* orthorhombic AlLu2Si2 (Immm, #71), r2SCAN structure, axes a < b < c: HSE06 + Boltzmann transport with a constant mean free path (remark: the same calculation in r2SCAN missed its lab check; so anisotropic that a polycrystal's value can lie far from the mean) effective carrier density derived from the magnitude of the averaged Hall coefficient at 295 K 1.52 ×10²² cm⁻³, Hall mobility per nanometre of carrier mean free path (T = 295 K) 2.66 cm² V⁻¹ s⁻¹